At the ωB97M-V/SMD//B3LYP-D4 level, the aqueous cleavage of the Al-O bond of Al(OH)2(H2O)-OSi(OH)3 (a cluster model of a silicate of Al) by two HF (3 further explicit waters, etchant at 1 mol/L, its parts already together, a path on which the metal first binds the new group) (remark: this method missed its lab check; the metal has fewer neighbors than in many solids, so may react far more easily than its film; the metal may hold too few waters; ωB97M-V's barriers on metals are below measured ones; forms with a further bridge, which can be much lower, were left out) shows a Gibbs free energy of activation ΔG‡ at 25 °C for the greatest climb from the reactants or any previously reached minimum of 44.3 kJ/mol and a log10(k_Eyring/s⁻¹) per bond at 25 °C with 1 mol/L pre-associated etchant of 5.0.